First-principles data

The (110) surface of MgGeAs2 (space group I-42d) was studied in the study of adsorption in HSE06+D4 (starting from r2SCAN+rVV10's structures), where its adsorption energy of H2O by HSE06+D4 equals -1.39 eV.
Within the study of adsorption in HSE06+D4 (starting from r2SCAN's structures), ZnAg2SiO4(010) (space group Pc) is found to have an adsorption energy of H2O by HSE06+D4 of -0.80 eV, an adsorption energy of NH3 by HSE06+D4 of -1.07 eV and an adsorption energy of H2O less that of NH3 by HSE06+D4 of 0.27 eV.